First-principles data

r²SCAN-D4/SMD//B3LYP-D4 predicts that CH$_{3}$C(O)OOH + SiF$_{3}$(SbH$_{2}$) → CH$_{3}$COOH + SiF$_{3}$(OSbH$_{2}$) (in water) (1 M in pure H2O, no dissociation, no explicit solvent waters) (remark: checked against only a few measurements) has a Gibbs free energy change for the reaction at 25 °C of -420.6 kJ mol⁻¹.

PBEsol on HSE06 geometries gives the antimony-gallium pair (Sb$_{\mathrm{Sn}}$–Ga$_{\mathrm{Sn}}$) in rutile SnO$_{2}$ (space group P4$_{2}$/mnm, #136) (charge +1, spin 1/2, about Cs symmetry, nucleus: O with 1 Ga at 2.16 Å and 2 Sn at 2.18 to 2.21 Å, with the most spin) a ¹⁷O isotropic hyperfine coupling constant of -17.8 MHz, an anisotropic ¹⁷O hyperfine coupling constant b (A∥ = a + 2b) of -65.6 MHz, an oxygen-17 quadrupole coupling constant (QCC) of -2.87 MHz and a spin-up minus spin-down electron count in the atom's Voronoi cell of 0.460 electrons.